Simulation summary

Hf2MnRh (Fm-3m), (110) surface, 11.2 Å film / HSE06 / density of states within about 0.2 eV of the Fermi level: 0.304 states/eV per atom / spin polarisation near the Fermi level: -7.50 % / largest spin moment on one atom: 3.960 μB
In3Au3PdSn2 (P3m1), Sb substituting for Sn (10-fold site), 1 in 8 / r2SCAN / lattice constant a: 4.545 Å / lattice constant c: 11.80 Å / mean distance from the doped site to its 10 nearest neighbours: 3.172 Å / change in volume per atom: 0.304 %
monoclinic iron nickel boride (FeNi$_3$B$_2$) (C2) / PBEsol / lattice constant a: 6.490 Å / lattice constant b: 4.935 Å / lattice constant c: 6.500 Å
Ru4Pt3 (I4/mmm), (110) surface, 9.5 Å film / r2SCAN+D3(BJ)-ATM+SOC (remark: doubtful: it includes the strain energy of another functional's geometry) / surface energy: 3.09 J/m²
triclinic scandium hafnium nitride (ScHf$_5$N$_5$) (P-1) / LDA / density of states within about 0.4 eV of the Fermi level: 0.325 states/eV per atom
ordered Hf$_{0.5}$Ti$_{0.5}$VO$_4$, (100) slab, thickness t ≈ 10 Å (ordered-cell indices), Se substitution at the outermost O sites / HISS / largest spin moment on one atom: 1.571 μB
tetragonal lanthanum ruthenium platinum arsenide (La$_2$RuPt$_3$As$_4$) (P-4m2), neutral V$_{Pt}$ (5-fold site), 30-atom supercell, elemental reference states / HSE06 (remark: doubtful: it includes the strain energy of another functional's geometry) / formation energy: 1.91 eV
orthorhombic Pd-Au compound Pd$_4$Au$_3$ (Immm) / PET-MAD-S 1.6 (machine-learned potential) / volume: 16.1 Å³ per atom
Ta2ReS5Se (Cm), sheet, 1 layer / rVV10 / density of states within about 0.2 eV of the Fermi level: 0.457 states/eV per atom
tetragonal Li$_2$HgSiSe$_4$ (I-42m) / DD-PBE0 / calculated widest gap near the Fermi level: 2.287 eV / calculated gap between filled and empty levels: 2.287 eV
cubic francium iridium fluoride (Fr$_3$IrF$_6$) (Fm-3m), neutral V$_{F}$, 30-site supercell / RS-DDH (remark: doubtful) / calculated widest gap near the Fermi level: 4.303 eV
rhombohedral strontium nickel germanide (SrNiGe$_2$) (R-3m), (11-20) facet, 8.0 Å thick / LDA / density of states within about 0.2 eV of the Fermi level: 0.598 states/eV per atom
tetragonal Sc-Pd-Ag compound Sc$_2$Pd$_2$Ag (P4/mbm), Ni$_{Pd}$, site fraction 1/12 / rMS-RPBEl (remark: doubtful: it includes the strain energy of another functional's geometry) / substitution energy: 0.79 eV
Ta3AsP2 (P-6m2) / MACE-MPA-0 (machine-learned potential) / shear modulus (Hill average): 112.1 GPa / Young's modulus (Hill average): 282.5 GPa / elastic constant C11: 298.6 GPa / elastic constant C12: 126.8 GPa / elastic constant C13: 136.1 GPa / elastic constant C33: 385.8 GPa
orthorhombic ordered Zr$_{0.5}$Ti$_{0.5}$Ge$_{0.5}$Si$_{1.5}$ (C222$_1$), neutral V$_{Si}$ (10-fold site), 36-atom supercell, elemental reference states / r2SCAN / formation energy: 1.53 eV
WAl5 (P6322), Cr substituting for W, 1 in 6 / r2SCAN / lattice constant a: 4.855 Å / lattice constant c: 8.812 Å / mean distance from the doped site to its 12 nearest neighbours: 2.740 Å / change in volume per atom: -0.785 %
TaNiSi (P-62m) / r2SCAN / density of states within about 0.2 eV of the Fermi level: 0.692 states/eV per atom
Au8CuGe2 (C2/m), neutral Cu-on-Ge antisite, 33-atom cell / HSE06 / density of states within about 0.4 eV of the Fermi level: 0.237 states/eV per atom
orthorhombic Co-Pd compound CoPd$_2$(001) slab (Immm), 16.2 Å thick / r2SCAN / density of states within about 0.2 eV of the Fermi level: 0.618 states/eV per atom / spin polarisation near the Fermi level: -56.88 % / largest spin moment on one atom: 2.289 μB
cubic francium palladium hydride (Fr$_2$PdH$_6$) (Fm-3m) / PBEsol / mean electron effective mass: 1.19 electron masses
tetragonal Sr-Ru-Sn compound SrRuSn$_3$ (I4mm), Al$_{Sn}$ (6-fold site), site fraction 1/15 / PET-MAD-S 1.6 (machine-learned potential) / substitution energy: -0.02 eV
rhombohedral La-Ru-Pd-Al compound LaRuPd$_2$Al$_4$ (R-3m), neutral Al$_{La}$, 32-site supercell / PBEsol / density of states within about 0.4 eV of the Fermi level: 0.440 states/eV per atom
orthorhombic HfSnS$_3$Se (Imm2), Br$_{S}$ (site 1 of 3), site fraction 1/12 / TM (remark: doubtful: it includes the strain energy of another functional's geometry) / substitution energy: -0.55 eV
monoclinic scandium hafnium zirconium nitride (ScHfZr$_2$N$_4$) (P2/m), neutral V$_{Sc}$, 32-site supercell / r2SCAN / density of states within about 0.4 eV of the Fermi level: 0.248 states/eV per atom